First-principles data

| formula | method | remark | result |
|---|---|---|---|
| SnS2 on SnSe2 | r2SCAN+rVV10 with HSE06 band edges | this method failed a lab check: barrier for holes | valence band offset ΔEv (positive if lower in SnS₂) 0.870 eV |
| monolayer PtSeS stacked on monolayer MoSeTe | r2SCAN+rVV10 with HSE06 band edges | this method failed a lab check: barrier for holes | valence band offset ΔEv (positive if lower in PtSeS) 1.52 eV |
| monolayer HfS₂ stacked on monolayer ZrSeS | r2SCAN+rVV10 with HSE06 band edges | this method failed a lab check: barrier for holes | valence band offset ΔEv (positive if lower in HfS₂) 0.636 eV |
| HfSeS on PtSeS | r2SCAN+rVV10 with HSE06 band edges | this method failed a lab check: barrier for holes | valence band offset ΔEv (positive if lower in HfSeS) -0.572 eV |
| monolayer PtSe₂ stacked on monolayer MoSSe | r2SCAN+rVV10 with HSE06 band edges | this method failed a lab check: barrier for holes | valence band offset ΔEv (positive if lower in PtSe₂) 0.209 eV |
| monolayer PtS₂ stacked on monolayer MoTe₂ | r2SCAN+rVV10 with HSE06 band edges | this method failed a lab check: barrier for holes | valence band offset ΔEv (positive if lower in PtS₂) 1.67 eV |
| MoTeS on MoS2 | r2SCAN+rVV10 with HSE06 band edges | this method failed a lab check: barrier for holes | valence band offset ΔEv (positive if lower in MoTeS) -0.0142 eV |
| monolayer SnSe₂ stacked on monolayer WSe₂ | r2SCAN+rVV10 with HSE06 band edges | this method failed a lab check: barrier for holes | valence band offset ΔEv (positive if lower in SnSe₂) 1.23 eV |
| monolayer MoSSe stacked on monolayer ZrSe₂ | r2SCAN+rVV10 with HSE06 band edges | this method failed a lab check: barrier for holes | valence band offset ΔEv (positive if lower in MoSSe) -0.355 eV |
| monolayer MoTeS stacked on monolayer PtSeTe | r2SCAN+rVV10 with HSE06 band edges | unreliable, as it has next to no gap; this method failed a lab check: barrier for holes | valence band offset ΔEv (positive if lower in MoTeS) 1.20 eV |
| monolayer PtSe₂ stacked on monolayer WSi₂N₄ | r2SCAN+rVV10 with HSE06 band edges | this method failed a lab check: barrier for holes | valence band offset ΔEv (positive if lower in PtSe₂) 0.126 eV |
| monolayer WS₂ stacked on monolayer PtSTe | r2SCAN+rVV10 with HSE06 band edges | this method failed a lab check: barrier for holes | valence band offset ΔEv (positive if lower in WS₂) 0.806 eV |
| monolayer ZrSeS stacked on monolayer MoTe₂ | r2SCAN+rVV10 with HSE06 band edges | this method failed a lab check: barrier for holes | valence band offset ΔEv (positive if lower in ZrSeS) 1.02 eV |
| monolayer In2Se3-tet stacked on monolayer HfNBr | r2SCAN+rVV10 with HSE06 band edges | this method failed a lab check: barrier for holes | valence band offset ΔEv (positive if lower in In₂Se₃-tet) -1.51 eV |
| PtSSe on HfS2 | r2SCAN+rVV10 with HSE06 band edges | this method failed a lab check: barrier for holes | valence band offset ΔEv (positive if lower in PtSSe) -0.820 eV |
| monolayer WSTe stacked on monolayer Mo₀.₅W₀.₅Te₂ | r2SCAN+rVV10 with HSE06 band edges | this method failed a lab check: barrier for holes | valence band offset ΔEv (positive if lower in WSTe) -0.260 eV |
| monolayer Bi₂Se₃ stacked on monolayer WSi₂N₄ | r2SCAN+rVV10 with HSE06 band edges | this method failed a lab check: barrier for holes | valence band offset ΔEv (positive if lower in Bi₂Se₃) 0.631 eV |
| monolayer ZrS₂ stacked on monolayer PtSSe | r2SCAN+rVV10 with HSE06 band edges | this method failed a lab check: barrier for holes | valence band offset ΔEv (positive if lower in ZrS₂) 0.896 eV |
| monolayer WTeS stacked on monolayer MoSeTe | r2SCAN+rVV10 with HSE06 band edges | this method failed a lab check: barrier for holes | valence band offset ΔEv (positive if lower in WTeS) 0.951 eV |
| monolayer HfS₂ stacked on monolayer MoTeSe | r2SCAN+rVV10 with HSE06 band edges | this method failed a lab check: barrier for holes | valence band offset ΔEv (positive if lower in HfS₂) 1.06 eV |
| PtSeS on Mo0.25W0.75Te2 | r2SCAN+rVV10 with HSE06 band edges | this method failed a lab check: barrier for holes | valence band offset ΔEv (positive if lower in PtSeS) 1.73 eV |
| PtS2 on MoS2 | r2SCAN+rVV10 with HSE06 band edges | this method failed a lab check: barrier for holes | valence band offset ΔEv (positive if lower in PtS₂) 0.646 eV |
| monolayer PtTeSe stacked on monolayer PdS₂ | r2SCAN+rVV10 with HSE06 band edges | this method failed a lab check: barrier for holes | valence band offset ΔEv (positive if lower in PtTeSe) -0.637 eV |
| monolayer MoO₃ stacked on monolayer Cu₂WS₄ | r2SCAN+rVV10 with HSE06 band edges | unreliable, as it has next to no gap; this method failed a lab check: barrier for holes | valence band offset ΔEv (positive if lower in MoO₃) 1.98 eV |